Crystal	Method	Remark	εs
amorphous SiO₂–Li₂O–TiO₂ (92.3 mol% SiO₂, 2.6 mol% Li₂O, 5.1 mol% TiO₂)	DFT (r2SCAN)	a learned potential made the glass	4.350